Calculated properties

According to r2SCAN meta-GGA, Co2Al5 in P63/mmc has an average QTAIM charge of Co of -4.02 e and an average QTAIM charge of Al of 1.61 e.
At the r2SCAN+rVV10 level, strontium hypophosphite in C2/c shows an average QTAIM charge of Sr of 1.70 e, an average QTAIM charge of H of -0.59 e, an average QTAIM charge of P of 3.44 e and an average QTAIM charge of O of -1.56 e.